{"compound": "YLuO3", "space_group": "P63/mmc", "method": "DFT-r2SCAN", "magnetic moment per atom [μ_B/atom]": 0.00}
{"compound": "TaCu2AgTe4", "space_group": "P-42m", "method": "DFT-HSE06", "computed energy gap [eV]": 1.74}
{"compound": "Os4ThNa2Si2P2", "space_group": "P4/nmm", "method": "DFT-r2SCAN", "{001} Wulff area fraction [%]": 71}
{"compound": "LaLu14AgBi16O48", "space_group": "P1", "system": "no spin", "method": "r2SCANh", "mass density [g/cm^3]": 9.10}
{"compound": "Mo2Cu2O7", "space_group": "P-1", "method": "r2SCAN+U", "bulk modulus B [GPa]": 65}
{"compound": "Al2Ni10Y5", "space_group": "Cm", "system": "(40-1) surface plane, spin-restricted", "method": "DFT-r2SCAN", "surface formation energy [J/m²]": 1.56}
{"compound": "TiZr2N3", "space_group": "Immm", "method": "DFT-r2SCAN", "magnetic moment per atom [μ_B/atom]": 0.00}
{"compound": "Zr2PbO6", "space_group": "P21/c", "method": "DFT-r2SCAN", "energy relative to the most stable decomposition products [meV per atom]": 26}